Simulation summary

Formula & Space group & Method & Colour parameter L* & a* coordinate in CIELAB color space & b* & Chroma C* \\
\hline
C$_{2}$STi$_{4}$Zn & P-6m2 & DFT-r2SCAN & 73 & 2 & 3 & 3 \\